Computed values

Calculations on tetragonal HfSe in I41md with N12-SX yield an atomic volume of 19 Å³ per atom.
With DFT (r2SCAN), we obtain for tetragonal AgBiOSe in P4/nmm (+3% biaxial strain in the (110) plane) an atomic volume of 20 Å³ per atom.
Calculations on tetragonal Al5PAs4 in I-4m2 with PET-OMAD-S+D3(BJ) (machine-learned potential) yield an elastic modulus C44 of 49.41 GPa, a Poisson's ratio from the Hill-averaged bulk and shear moduli of 0.289, a Vickers hardness (empirical model) of 5.596 GPa, a v_L (polycrystal) of 5.930 km s⁻¹, an aggregate shear-wave velocity V_S of 3.230 km s⁻¹ and a Debye temperature derived from elastic moduli of 384.2 K.
With GW (G0W0@PBE), we obtain for half-Heusler TiCoSb (+0.8% biaxial strain in the (001) plane) a calculated bandgap energy of 1.4 eV.
Calculations on triclinic CsGaGeSeS3 in P1 with DFT (PBEsol) yield a G_H of 12.79 GPa, an aggregate Young's modulus Y (VRH) of 32.73 GPa, a Poisson's ratio from the Hill-averaged bulk and shear moduli of 0.279, a v_L (polycrystal) of 3.367 km s⁻¹ and an aggregate shear-wave velocity V_S of 1.864 km s⁻¹.
Calculations on hexagonal AlRh6Si4 in P-6m2 with PET-MAD-S 1.6 (machine-learned potential) yield a G_H of 65.16 GPa, an aggregate Young's modulus Y (VRH) of 176.6 GPa, an elastic modulus C11 of 298.1 GPa, an elastic modulus C12 of 146.2 GPa, an elastic modulus C13 of 182.4 GPa and an elastic modulus C33 of 221.9 GPa.
With DFT (r2SCAN), we obtain for rhombohedral β-CuCNS (+2% uniaxial strain along [11-20], other dimensions held) a lowest zone-center optical phonon frequency (negative if imaginary) of 115.7 cm^-1, an average ε_∞ of 4.520 and a direction-averaged n(0) of 2.126.
With PBEsol+D3, we obtain for trigonal CsGeO6I in P312 (remark: doubtful) a directional harmonic mean hole mass ⟨1/m_h*⟩⁻¹ of 2.851 mₑ.
Calculations on rhombohedral Sc2AsSe in R-3m (on the lattice of Sc2AsS) with DFT (r2SCAN) yield an average nearest-neighbor distance ⟨d_NN⟩ of 2.655 angstrom and a ⟨d⟩ from the Se site to its 6 NNs of 2.716 angstrom.
With DFT (PBEsol), we obtain for tetragonal ZrV3Ru4 in P4/mmm a density ρ of 9.523 g/cc, an average nearest-neighbor distance ⟨d_NN⟩ of 2.601 angstrom, a unit cell dimension a of 4.247 angstrom, a length of lattice vector c of 6.268 angstrom and a ⟨d⟩ from the Zr site to its 8 NNs of 2.722 angstrom.
Calculations on monoclinic ScAg3As2O8 in C2/m with hybrid DFT (HSE06) (remark: doubtful: two programs disagree under PBEsol) yield a calculated bandgap energy of 2.7 eV.
With DFT (r2SCAN), we obtain for Ba5Sb2OS in P4/mmm a directional harmonic mean hole mass ⟨1/m_h*⟩⁻¹ of 0.290 mₑ.
Calculations on monoclinic Sc2TiC2 in C2/c with DFT (r2SCAN) (remark: doubtful) yield an EPC constant λ of 0.177 and a conduction-electron mean free path at room temperature of 6.760 nm.
With DFT-LDA, we obtain for tetragonal BeZnS2 in P-4m2 (remark: doubtful: it includes the strain energy of another functional's geometry) an energy relative to the I-42d phase of 18.98 meV per atom.
With DFT (r2SCAN), we obtain for rhombohedral LaTlSeTe in R3m a unit cell dimension a of 4.544 angstrom, a length of lattice vector c of 23.69 angstrom, a density ρ of 6.466 g/cc, an average nearest-neighbor distance ⟨d_NN⟩ of 3.175 angstrom and an average distance from Se to its 3 nearest neighbors of 3.016 angstrom.
Calculations on tetragonal Ti3TaMoAl in I4/mmm with optB86b-vdW yield a DOS within ~0.4 eV of E_F of 1.246 states/eV per atom.